At the r2SCAN with a full core hole level, an O atom (neighbours Ga at 1.89 Å (which has 4 O), In at 2.03 Å (4 O), Zn at 2.09 Å (4 O); 2.01 Å from the defect) at an O vacancy (charge 0; the missing O was bonded to 1 In, 2 Ga and 1 Zn; nearest metals Zn at 1.7 Å, Ga at 1.8 Å, Ga at 1.9 Å, In at 2.5 Å and Zn at 3.7 Å) in amorphous InGaZnO4 of low density (5.24 g/cm³) (1 eV broadening, energy scale calibrated to ZnO's measured peak) (remark: not checked against measurements; a learned potential made the glass) shows a peak cross-section of the O K-edge absorption (1st of 3 peaks) of 0.79 Mb, a peak cross-section of the O K-edge absorption (2nd of 3 peaks) of 0.80 Mb and a peak cross-section of the O K-edge absorption (3rd of 3 peaks) of 0.62 Mb.